First-principles data

- cubic silicon carbide (F-43m), interstitial N at the core of the pure-edge Lomer dislocation with Si core atoms, Burgers vector 1/2⟨110⟩, line along ⟨110⟩, glide plane (001), core structure: 5/7 ring, one defect per 12.3 Å of line: r2SCAN meta-GGA (remark: this method missed its lab check in Si; may be much too strong, as the cell's other dislocations add to the shear; the crystal between the cell's cores is strongly sheared) defect–dislocation binding energy at midgap EF, q = 0 at the core and q = +1 in the bulk, positive for attraction 4.11 eV, defect–dislocation binding energy for q = +3, positive for attraction 4.24 eV, defect–dislocation binding energy for q = +2, positive for attraction 3.91 eV, defect–dislocation binding energy for q = +1, positive for attraction 3.91 eV, defect–dislocation binding energy for q = 0, positive for attraction 3.98 eV
- cubic gallium arsenide (F-43m), Zn interstitial at the perfect screw (0°) dislocation, Burgers vector 1/2⟨110⟩, line along ⟨110⟩, core structure: glide set, reconstructed with a double period, one defect per 16.0 Å of line: r2SCAN meta-GGA (remark: this method missed its lab check in Si) defect–dislocation binding energy at midgap EF, q = 0 at the core and q = +2 in the bulk, positive for attraction 2.21 eV, defect–dislocation binding energy for q = 0, positive for attraction 2.35 eV
- cubic germanium (Fd-3m), S substituting for Ge at an undissociated screw dislocation, Burgers vector 1/2⟨110⟩, line along ⟨110⟩, core structure: glide set, reconstructed with a double period, one defect per 16.1 Å of line: r2SCAN meta-GGA (remark: this method missed its lab check in Si; the clean core has a lower form, which was corrected for; the clean dislocation would itself be charged) defect–dislocation binding energy (>0 attractive), Fermi level 48% up the band gap, core charge 0, bulk charge +1 1.55 eV
- cubic indium phosphide (F-43m), interstitial H at the core of the 30° Shockley partial dislocation with P core atoms, Burgers vector 1/6⟨112⟩, line along ⟨110⟩, glide plane (111), core structure: glide set, with its core atoms paired along the line, one defect per 16.7 Å of line: dielectric-dependent r2SCAN hybrid on r2SCAN geometries (remark: the same calculation in r2SCAN missed its lab check in Si; includes the potential of a charged line, which depends on the cell) defect–dislocation binding energy at midgap EF, q = -1 at the core and q = +1 in the bulk, positive for attraction 0.88 eV
- cubic gallium phosphide (F-43m), Ga-site In impurity at the Lomer edge dislocation with P core, Burgers vector 1/2⟨110⟩, line along ⟨110⟩, glide plane (001), core structure: 5/7 ring, one defect per 15.4 Å of line: HSE06 on r2SCAN geometries (remark: the same calculation in r2SCAN missed its lab check in Si; the crystal between the cell's cores is strongly sheared) segregation energy to the dislocation with EF at VBM + 0.37 eV, sign chosen so that positive means attraction 0.63 eV, segregation energy to the dislocation with EF at VBM + 1.59 eV, sign chosen so that positive means attraction 0.63 eV
- cubic silicon (Fd-3m), Pd_Si at the 60° perfect dislocation, Burgers vector 1/2⟨110⟩, line along ⟨110⟩, glide plane (111), core structure: glide set, with a 5/7 ring and its core atoms paired along the line, one defect per 15.4 Å of line: HSE06 on r2SCAN geometries (remark: the same calculation in r2SCAN missed its lab check) segregation energy to the dislocation with EF at VBM + 0.23 eV, sign chosen so that positive means attraction 2.01 eV, segregation energy to the dislocation with EF at VBM + 0.73 eV, sign chosen so that positive means attraction 2.14 eV
- hexagonal gallium nitride (P6_3mc), Sc substituting for Ga at a mixed (a+c) threading dislocation, b = (1/3)⟨11-23⟩, u = [0001], gliding on (1-100), lowest-energy core of those found, linear defect density 1/(10.4 Å): dielectric-dependent r2SCAN hybrid on r2SCAN geometries (remark: the same calculation in r2SCAN missed its lab check in Si; may not be converged with the cell's size) defect–dislocation binding energy for q = 0, positive for attraction 1.40 eV
- cubic gallium antimonide (F-43m), interstitial O at the core of the 90° Shockley partial dislocation with Ga core atoms, Burgers vector 1/6⟨112⟩, line along ⟨110⟩, glide plane (111), core structure: glide set, with the double-period reconstruction, one defect per 17.3 Å of line: dielectric-dependent r2SCAN hybrid on r2SCAN geometries (remark: the same calculation in r2SCAN missed its lab check in Si; an electronic state is unsure) defect–dislocation binding energy for q = 0, positive for attraction 1.09 eV